Computed values

hydroxylated α-cristobalite SiO$_{2}$(101) (4.9 single silanols/nm²), reaction O-H* + Ru(EtCp)2 → O-Ru(EtCp)* + EtCpH (Ru(EtCp)2 = bis(ethylcyclopentadienyl)ruthenium) at a full inhibitor layer of (dimethylamino)trimethylsilane (bound by SiMe3(NMe2) + H* → SiC3H9* + C2H7N; 2.5 per nm²), 1.63 nm² cell, gas at 10 Pa
functional: transition-state theory on r2SCAN+rVV10
remark: not checked against measurements; a higher saddle may lie on the way; with estimated vibrations
log10 of the net rate per site in s⁻¹ at 150 °C, ignoring competing reactions: -40.8
log10 of the net rate per site in s⁻¹ at 250 °C, ignoring competing reactions: -33.7
log10 of the net rate per site in s⁻¹ at 350 °C, ignoring competing reactions: -28.8